Relaxed structures from a DFT study of interstitial In near the interface of amorphous Al2O3 on amorphous InGaZn4O7

They can include metastable forms and reference structures, such as a clean host or a free molecule. Learned potentials proposed many of the starting structures, and made any amorphous part.

A periodic cell (Al104Ga22In23O310Zn88, charge +3), relaxed in HSE06:
547
Lattice="11 11 0 -11 11 0 0 0 25.5228" pbc="T T T"
Zn 3.584 4.381 0.027
Al -7.394 12.367 0.023
O -2.44 7.791 0.134
Al 3.644 12.349 0.057
O -5.459 14.829 0.108
Zn 3.613 15.422 0.064
Zn 0.537 1.326 0.232
O 5.586 15 0.18
O -2.435 18.739 0.165
Zn 0.607 12.375 0.277
Al -0.321 4.607 0.362
Zn 2.225 7.011 0.398
Zn -0.491 7.909 0.435
Zn -5.93 8.621 0.35
Zn 5.096 8.636 0.359
Al -0.288 15.59 0.373
Zn 2.22 17.999 0.38
Ga -4.408 11.508 0.54
Ga 6.653 11.483 0.5
Zn -0.483 18.912 0.455
O -4.012 9.75 0.567
O 6.999 9.71 0.559
In -3.458 5.813 0.666
In -3.425 16.806 0.701
O 3.206 8.849 0.755
O -7.808 8.861 0.76
O 3.007 5.606 1.395
O -5.003 7.215 1.391
O 6.007 7.179 1.381
Zn 8.618 13.272 1.432
O 2.995 16.633 1.428
Zn -2.375 13.28 1.499
O -7.053 12.886 1.672
O 3.991 12.876 1.702
O -0.572 1.548 1.849
O -0.562 12.563 1.87
O -3.21 3.952 2.075
O -0.129 4.499 2.137
O 0.888 7.611 2.079
In 7.748 8.443 2.11
In -3.253 8.45 2.098
O 6.868 12.348 2.1
O -4.148 12.367 2.128
O -3.239 14.968 2.091
O -0.126 15.495 2.15
O 0.871 18.605 2.084
In -5.29 14.198 2.284
In 5.743 14.203 2.285
Zn -6.531 6.531 2.385
Zn 4.462 6.525 2.372
O -2.392 6.564 2.492
O -2.366 17.57 2.546
Zn 1.385 5.7 2.576
Zn -8.627 8.915 2.626
Zn 2.386 8.933 2.625
Zn 1.379 16.71 2.599
Zn -0.245 10.892 2.846
Zn 10.734 10.886 2.826
O -1.456 9.355 2.941
O -1.462 20.349 2.944
O -9.313 10.7 2.993
O 1.703 10.713 2.973
Ga -7.95 11.972 3.04
Ga 3.07 11.975 3.057
Zn 0.333 2.796 3.167
Zn 0.349 13.808 3.197
O 4.881 4.882 3.302
O 4.884 15.885 3.313
In -2.054 4.837 3.63
Zn -0.462 7.73 3.555
O -7.206 7.917 3.622
O 3.803 7.918 3.607
O -4.042 9.569 3.629
O 6.956 9.57 3.63
Zn -0.489 18.708 3.554
In -2.054 15.832 3.664
O 2.185 2.465 3.784
O -6.591 11.018 3.807
O 4.413 11.018 3.845
O 2.198 13.464 3.8
Zn -4.686 11.63 3.868
Zn 6.317 11.643 3.855
O 1.976 5.473 4.441
Zn -5.719 8.947 4.445
Zn 5.279 8.96 4.447
O -5.487 13.539 4.378
O 5.555 13.545 4.372
O 1.964 16.469 4.465
In 3.445 3.864 4.646
Ga -2.363 9.995 4.59
Ga 8.636 9.998 4.592
In 3.449 14.874 4.646
O -0.79 3.394 4.697
O -0.784 14.405 4.715
Zn -5.239 5.731 4.846
O -0.732 11.149 4.805
O 10.27 11.148 4.793
Zn -5.239 16.732 4.836
O 0.939 8.391 4.871
O 0.939 19.376 4.855
O -1.016 6.309 4.977
O -1.027 17.308 5.028
Zn 2.623 7.323 5.079
Zn 2.623 18.312 5.095
O -3.408 5.037 5.282
Zn -10.017 10.312 5.289
O -3.418 16.029 5.296
Zn 0.956 10.313 5.37
O -3.337 11.405 5.356
O 7.669 11.415 5.351
O -4.653 7.385 5.571
O 6.35 7.381 5.566
In 0.395 4.837 5.722
Zn -6.714 11.532 5.682
Zn 4.271 11.506 5.723
O -2.064 8.611 5.765
In 0.391 15.848 5.769
O -2.067 19.62 5.777
Ga -2.879 6.863 5.904
Zn -1.578 12.547 5.941
Zn 9.418 12.56 5.915
Ga -2.881 17.869 5.933
O 4.649 4.656 6.083
O 4.653 15.647 6.093
O 5.055 9.75 6.211
O -5.975 9.75 6.201
O -8.562 11.27 6.171
O 2.425 11.264 6.224
In -4.55 14.234 6.188
In 6.451 14.228 6.191
In -0.258 7.916 6.602
In -0.253 18.936 6.593
O 1.827 3.606 6.666
O 1.819 14.619 6.701
O 3.255 7.731 6.851
Zn -4.387 10.793 6.906
Zn 6.629 10.801 6.905
O 3.257 18.707 6.872
Zn 1.536 1.69 7.003
O -5.608 12.458 7.018
O 5.386 12.463 7.036
Zn 1.536 12.698 7.059
O -2.809 13.463 7.137
O 8.191 13.455 7.146
Zn -5.634 8.141 7.249
Zn 5.357 8.133 7.235
Zn -8.123 9.613 7.348
O 0.567 6.151 7.418
O 0.743 9.505 7.422
Zn 2.837 9.604 7.424
O 0.782 20.508 7.393
O 0.543 17.187 7.467
O -0.279 1.49 7.573
O -0.286 12.485 7.601
O -2.241 6.897 7.717
O -2.27 17.917 7.756
Zn 4.683 5.119 7.97
Zn 4.682 16.128 7.979
Zn 2.334 6.796 8.234
O -4.755 15.033 8.197
O 6.247 15.036 8.201
Zn 2.317 17.83 8.279
O -4.232 9.596 8.414
O 6.777 9.619 8.423
Zn -1.29 2.86 8.535
Ga 1.971 3.845 8.522
O -5.385 6.75 8.549
O 5.605 6.75 8.541
Zn -1.298 13.875 8.538
Zn 0.05 10.836 8.639
Zn -6.758 12.188 8.558
Zn 4.239 12.212 8.587
Ga 1.978 14.874 8.554
Zn 0.064 21.834 8.57
Zn -3.687 5.612 8.838
Zn -4.004 13.362 8.799
Zn 6.998 13.36 8.802
Zn -3.703 16.62 8.848
O -7.122 10.293 8.89
O 3.841 10.325 8.938
O -8.416 13.142 8.902
O 2.57 13.158 8.927
Zn -0.747 5.708 8.963
Zn -0.784 16.758 9.01
O 3.117 5.126 9.121
In -2.653 8.491 9.135
O 3.12 16.167 9.146
In 8.326 8.509 9.191
O -2.208 4.452 9.348
O 0.404 4.005 9.429
O 0.397 15.049 9.43
O -2.221 15.467 9.352
O -1.481 10.108 9.679
O 9.57 10.12 9.674
O 2.343 7.745 9.853
O -5.312 12.37 9.921
O 5.701 12.397 9.947
O 2.205 18.792 9.902
Zn 5.67 10.223 10.037
Zn -5.271 10.217 10.063
O -2.429 13.022 10.062
O 8.593 13.023 10.08
O -9.76 10.987 10.181
O -0.553 7.118 10.271
O 1.17 10.962 10.254
O -3.444 7.074 10.413
Zn -5.436 7.25 10.416
Zn 5.502 7.28 10.394
O -0.683 18.151 10.397
O -3.496 18.097 10.457
In -8.108 9.608 10.622
In 2.837 9.613 10.695
Ga 8.581 11.341 10.764
Ga -2.424 11.351 10.799
In -8.819 12.71 10.977
In 2.14 12.687 10.991
Ga -2.572 3.663 11.108
Ga 1.087 7.249 11.064
Ga -2.568 14.641 11.105
Ga 0.988 18.279 11.141
Zn 3.453 5.093 11.198
O -6.238 8.821 11.222
O 4.747 8.847 11.237
O 7.228 10.271 11.242
Zn 3.468 16.115 11.245
O -3.809 10.357 11.349
O -4.394 14.835 11.322
Zn -0.071 21.144 11.323
Zn 0.396 4.359 11.401
Zn -0.212 9.949 11.394
Ga -5.587 13.419 11.387
Ga 5.403 13.468 11.4
O 6.615 14.879 11.363
Zn 0.433 15.376 11.386
O -7.279 14.167 11.545
O 3.707 14.19 11.535
Zn -2.012 6.941 11.738
O -7.548 11.271 11.811
O 3.46 11.313 11.835
O -1.375 15.867 11.841
Zn -2.135 17.898 11.831
O -1.402 4.909 11.856
O 4.912 6.128 11.925
O 1.695 5.746 12.043
O -6.05 6.137 11.966
O 0.673 2.573 12.131
O 1.195 8.795 12.053
O 1.688 16.786 12.069
O 0.968 19.806 12.144
O 9.702 11.277 12.229
O -1.218 11.391 12.166
O 0.723 13.639 12.176
O -1.592 8.63 12.667
Zn -4.6 16.219 12.723
Zn -4.524 5.279 12.784
O -2.549 2.575 12.879
O -2.548 13.591 12.891
Zn 4.712 7.836 12.965
Zn -6.264 7.852 12.983
Zn -3.226 9.605 13.029
Zn 7.628 9.713 12.996
Ga -0.849 1.889 13.115
O -5.392 12.57 13.121
O 5.622 12.609 13.129
Ga -0.819 12.928 13.123
Al -6.916 11.503 13.411
Al 4.088 11.545 13.433
O -2.027 19.347 13.387
O -2.998 6.218 13.617
O -3.043 17.039 13.569
Zn 0.023 8.558 13.703
Zn -1.329 5.264 13.804
Zn -1.308 16.192 13.769
Zn -0.122 19.563 13.768
O 2.998 7.527 13.878
O 2.998 18.545 13.871
Al 2.006 6.061 14.013
Zn -6.756 14.227 13.993
Al 2.01 17.077 14.029
O -4.644 8.338 14.105
O 6.282 8.374 14.066
Ga -3.909 13.367 14.093
Ga 7.107 13.386 14.121
Zn 4.297 14.269 14.052
Zn 1.499 2.671 14.164
O 2.689 4.421 14.229
O -7.878 12.637 14.236
Zn 1.542 13.689 14.166
O 2.71 15.436 14.25
O 0.243 6.644 14.254
O 3.176 12.684 14.303
O -4.87 15.002 14.28
O 6.189 15.042 14.341
O 0.222 17.627 14.291
O 0.125 1.2 14.447
O -0.456 3.714 14.399
O -6.78 9.977 14.352
O 4.188 10.009 14.364
O 0.196 12.211 14.419
O -0.489 14.668 14.452
O -3.772 10.668 14.621
O 7.155 10.692 14.621
Al -3.271 18.452 14.649
Al 2.848 8.911 14.94
O 1.226 9.604 14.876
O 1.207 20.594 14.874
Al -3.419 7.311 14.961
Al -8.162 8.914 14.956
Al -5.195 9.763 15.238
Al 5.755 9.771 15.255
Al -10.679 10.951 15.582
Al 0.368 10.991 15.579
O -1.944 7.82 15.821
O -3.197 12.919 15.779
O 7.827 12.88 15.773
O 9.661 10.291 15.935
Al -5.101 15.823 15.924
O 4.354 5.69 15.977
O 1.859 6.011 16.032
O -1.289 10.432 16.005
Al -2.874 11.204 16.012
Al 8.113 11.163 15.991
O 4.371 16.687 16.017
O 1.891 17.022 16.033
O -4.162 17.465 15.999
Al -0.256 3.772 16.115
Al 2.979 4.405 16.121
Al 0.215 6.69 16.072
O -6.467 14.231 16.088
Al 5.909 15.769 16.051
Al 0.258 17.66 16.112
O -2.011 18.586 16.077
O -4.151 6.372 16.243
O 4.582 14.247 16.157
Al -0.26 14.759 16.159
Al 2.988 15.428 16.153
O 1.479 3.251 16.263
O 1.48 14.271 16.294
O -5.662 11.182 16.546
O -0.898 5.418 16.594
O -7.821 8.41 16.603
O 3.2 8.392 16.582
O 5.316 11.178 16.58
O -0.868 16.395 16.636
O -4.631 8.915 16.697
O 6.373 8.954 16.705
O -3.534 15.318 16.833
Al -2.637 16.895 16.879
O -3.601 4.15 16.978
Al -1.263 8.938 16.952
Al -1.277 19.896 17.017
O 0.342 8.175 17.084
O -10.165 11.525 17.085
O 0.905 11.559 17.076
Al -6.183 12.799 17.051
Al 4.848 12.801 17.112
O 0.334 19.164 17.095
O -1.144 2.862 17.26
Al 3.479 6.49 17.347
O -1.178 13.883 17.334
Al -3.052 13.717 17.439
Al 3.493 17.489 17.391
Al 1.583 1.983 17.513
Al -2.48 5.395 17.524
Al 1.662 12.998 17.528
Al 7.966 13.53 17.524
O 7.744 11.043 17.741
Al -4.594 7.471 17.787
Al 6.374 7.53 17.771
Al 1.945 8.64 17.814
O -3.264 11.009 17.753
Al 1.929 19.643 17.846
O 3.117 4.704 17.92
O -7.734 12.538 17.909
O 3.082 15.713 17.945
Al -4.933 10.265 17.959
Al 6.087 10.286 17.99
O 3.308 12.539 17.961
O -4.834 13.468 18.097
O 6.172 13.343 18.209
O -5.992 6.579 18.433
O 5.014 6.583 18.39
O -3.218 17.582 18.421
O -3.234 6.62 18.582
O 2.423 7.183 18.623
O 2.399 18.173 18.635
O -1.528 9.359 18.658
O -1.534 20.438 18.675
O -8.774 10.033 18.846
O 2.254 10.029 18.82
O 1.097 2.944 18.917
O 1.123 13.904 18.95
Al -0.821 3.086 19.097
O -1.835 4.592 19.086
O 5.997 8.834 19.076
O -5.08 8.862 19.062
O 8.778 12.916 19.111
Al -0.69 13.989 19.095
Al -2.061 11.041 19.206
Al 8.937 11.156 19.244
Al -7.69 11.368 19.241
O -2.198 12.845 19.187
O -5.915 11.231 19.308
Al 3.355 11.347 19.261
Al 2.467 4.171 19.423
O 5.104 11.139 19.36
Al 2.556 15.2 19.515
Al -5.366 14.125 19.628
O -1.923 15.27 19.602
Al 5.765 14.107 19.722
Al 5.166 5.963 20.038
O -4.588 15.703 20
Al -2.848 16.703 19.989
O -4.542 4.709 20.059
O 1.155 5.281 20.082
Al -2.815 5.635 20.144
Al -5.809 5.942 20.065
Al -0.961 8.48 20.061
O -7.076 14.028 20.13
O 3.969 14.11 20.119
O 1.118 16.231 20.104
O 0.716 19.402 20.149
Al -1.005 19.534 20.067
O 0.767 8.416 20.192
O -0.329 11.193 20.163
Al 2.057 6.955 20.333
Al 1.189 10.154 20.335
O 10.659 11.239 20.262
Al 2.012 17.942 20.34
Al -9.825 10.139 20.417
O -1.751 18.038 20.406
O -1.631 6.979 20.467
O -3.262 10.73 20.525
O 3.581 5.551 20.635
Al -5.988 8.647 20.556
Al 5.071 8.659 20.572
O 7.765 10.806 20.565
O 3.567 16.579 20.629
O -8.594 11.447 20.771
Al -4.898 11.351 20.812
O 2.424 11.417 20.788
O -0.456 3.021 20.931
Al 6.126 11.365 20.898
O -4.664 13.123 20.909
O -7.707 8.345 20.975
O 3.347 8.316 20.983
O -0.411 13.828 21.028
In -2.698 13.857 21.018
O 5.874 7.149 21.163
O -5.151 7.177 21.171
O 5.942 13.094 21.156
Al 0.569 4.346 21.415
Al 0.59 15.266 21.457
O -1.461 9.177 21.635
O -5.709 10.007 21.628
Al -0.256 1.417 21.663
O 5.31 9.988 21.668
O -1.483 20.176 21.654
Al -0.101 12.142 21.755
Al 4.301 13.657 21.858
Al -7.161 13.771 21.915
O 2.228 3.713 22.042
O -2.609 5.572 22.039
O -2.612 16.51 22.001
O 1.867 6.633 22.137
O 2.222 14.749 22.065
O 1.845 17.633 22.138
Al -1.963 7.302 22.182
Al -2.696 10.347 22.186
Al 8.42 10.496 22.231
Al -1.976 18.287 22.155
O 0.766 10.33 22.331
O -10.059 10.078 22.354
O -1.822 12.134 22.38
Al 3.307 5.382 22.518
O 9.243 12.132 22.532
Al 3.297 16.345 22.514
Al -8.659 11.315 22.566
Al 2.388 11.363 22.594
O -7.014 12.18 22.642
Al -8.026 8.071 22.74
O 4.002 12.154 22.748
Al 3.023 8.062 22.755
O -6.275 15.076 22.771
O 4.74 15.111 22.82
O 1.071 1.637 22.922
O -3.365 8.058 22.931
O -0.174 4.782 22.97
O 7.647 7.901 23.012
O -4.174 11.328 22.959
O 6.843 11.336 22.978
O 1.134 12.651 23.014
O -0.213 15.785 22.963
O -6.776 6.847 23.149
Al 6.012 7.184 23.068
Al -5.017 7.256 23.051
O 4.25 6.817 23.17
O -3.316 14.28 23.247
O -0.562 18.462 23.234
O -0.55 7.511 23.26
Al -2.036 4.598 23.355
Al -0.418 9.338 23.372
O 3.201 9.863 23.436
Al -5.94 10.578 23.359
Al 5.09 10.57 23.381
O 7.572 14.398 23.404
Al -2.011 15.687 23.415
Al -0.386 20.287 23.366
O -7.741 9.88 23.465
Al 7.903 12.674 23.548
Al -3.028 12.516 23.639
Al 0.84 6.374 23.659
Al 0.836 17.354 23.651
Al 1.588 3.288 23.812
Al 1.703 14.279 23.818
O 8.96 9.933 23.887
O -2.063 10.031 23.877
Al -4.951 15.162 23.957
Al 6.072 15.271 23.991
O 2.281 5.084 24.059
O -5.245 8.892 24.073
O 5.753 8.853 24.064
O 2.296 16.102 24.091
O -4.38 16.795 24.146
O -4.412 5.935 24.157
O 1.958 7.872 24.203
O 1.941 18.881 24.206
Al -3.316 8.923 24.559
Al 7.709 8.87 24.552
O -7.967 13.739 24.683
O 3.097 13.759 24.776
O 0.297 9.537 25.049
Al -8.89 9.584 24.995
Al 2.115 9.586 25.003
O -5.958 11.455 25.036
O 0.392 3.171 25.148
O -1.919 4.769 25.126
O 5.052 11.394 25.074
O 0.453 14.185 25.148
O 0.292 20.529 25.07
O -1.923 15.704 25.172
O -2.995 12.478 25.334
O 8.013 12.468 25.267
O 0.354 6.161 25.413
O 0.334 17.156 25.407
O -8.837 11.343 25.46
O 2.193 11.334 25.495
